{"compound": "CdZnS2", "space_group": "I-42d", "system": "(110) surface, 7.9 Å film", "method": "r²SCAN", "specific surface energy [J/m^2]": 0.49}
{"compound": "AuRhO2", "space_group": "P63/mmc", "system": "(10-10) surface, 13.3 Å film", "method": "PBEsol", "specific surface energy [J/m^2]": 1.15}
{"compound": "CoPt3Ni3(11-20) surface", "space_group": "No. 160", "system": "d_slab = 6.6 Å", "method": "r²SCAN", "remark": "doubtful: it includes the strain energy of another functional's geometry", "specific surface energy [J/m^2]": 2.11}
{"compound": "InGeTe3(0 1 0) surface", "space_group": "No. 11", "system": "d_slab = 8.5 Å", "method": "PET-OMAD-S (machine-learned potential)", "specific surface energy [J/m^2]": 0.28}
{"compound": "Mg2Zn3S4Te", "space_group": "R3m", "system": "(11-20) surface, 5.9 Å film", "method": "HSE06", "specific surface energy [J/m^2]": 0.36}
{"compound": "ScZrS(1 0 0) surface", "space_group": "No. 129", "system": "d_slab = 9.0 Å", "method": "AM05", "remark": "doubtful: it includes the strain energy of another functional's geometry", "specific surface energy [J/m^2]": 1.52}
{"compound": "Ti2Al5(1 0 0) surface", "space_group": "No. 12", "system": "d_slab = 5.7 Å", "method": "r2SCAN-L", "remark": "doubtful: it includes the strain energy of another functional's geometry", "specific surface energy [J/m^2]": 1.84}
{"compound": "Sc3Sb2Te(1 0 0) surface", "space_group": "No. 12", "system": "d_slab = 14.5 Å", "method": "PBEsol", "specific surface energy [J/m^2]": 0.58}
{"compound": "YSc2N3", "space_group": "Pmmn", "system": "(100) surface, 8.1 Å film", "method": "r2SCAN+SOC", "remark": "doubtful: it includes the strain energy of another functional's geometry", "specific surface energy [J/m^2]": 2.78}
{"compound": "LaNiGe3", "space_group": "I4mm", "system": "(100) surface, 4.4 Å film", "method": "HISS", "remark": "doubtful: it includes the strain energy of another functional's geometry", "specific surface energy [J/m^2]": 0.98}
{"compound": "Ti3B4(0 1 0) surface", "space_group": "No. 71", "system": "d_slab = 6.5 Å", "method": "r²SCAN", "specific surface energy [J/m^2]": 3.82}
{"compound": "ZrIrSi(1 0 0) surface", "space_group": "No. 62", "system": "d_slab = 6.5 Å", "method": "SCAN+rVV10", "remark": "doubtful: it includes the strain energy of another functional's geometry", "specific surface energy [J/m^2]": 2.80}
{"compound": "TiTa2Si2(1 0 0) surface", "space_group": "No. 127", "system": "d_slab = 13.2 Å", "method": "r2SCAN+SOC", "remark": "doubtful: it includes the strain energy of another functional's geometry", "specific surface energy [J/m^2]": 2.98}
{"compound": "Zr2Ni2Au(1 0 0) surface", "space_group": "No. 127", "system": "d_slab = 10.4 Å", "method": "HSE12s", "remark": "doubtful: it includes the strain energy of another functional's geometry", "specific surface energy [J/m^2]": 2.04}
{"compound": "MnAu4Ag(1 1 0) surface", "space_group": "No. 123", "system": "d_slab = 9.5 Å", "method": "HSE06", "remark": "not the ground state; doubtful: it includes the strain energy of another functional's geometry", "specific surface energy [J/m^2]": 0.82}
{"compound": "Ti3ZnN(10-10) surface", "space_group": "No. 194", "system": "d_slab = 4.9 Å", "method": "LDA", "remark": "doubtful: it includes the strain energy of another functional's geometry", "specific surface energy [J/m^2]": 2.25}